Calculated properties

compound  system  theory  remark  gallium-69 contact hyperfine constant [MHz]  ⁶⁹Ga anisotropic hyperfine parameter b (A∥ = a + 2b) [MHz]
wurtzite gallium(III) nitride  Mn–vacancy defect pair (Mn_Ga–V_Ga), charge +1, spin 2, about C1 symmetry, nucleus: Ga with 4 N at 1.93 to 1.95 Å, 5.17 Å from the atom with the most spin  DFT-HSE06  a state with opposed spins is lower; the ground state is unsure; the isotropic part lacks core polarization  -24.9  -0.26